Calculated properties

TaWCo4 (10-10) [P-3m1], 12.1 Å film
functional: r²SCAN
remark: doubtful: it includes the strain energy of another functional's geometry
γ_surf: 3.08 J m-2

Mn5Al [Cmmm], (100) surface, 3.9 Å film
functional: PBEsol+SOC
remark: doubtful
electron work function: 5.01 eV

MgYCu4 [F-43m], neutral Cu-on-Y antisite, 24-atom cell
functional: HSE06
N(E) within ~0.4 eV of EF: 0.381 states/eV per atom

La5PAs4 [Immm], (100) surface, 6.5 Å film
functional: r²SCAN
N(E) within ~0.2 eV of EF: 0.480 states/eV per atom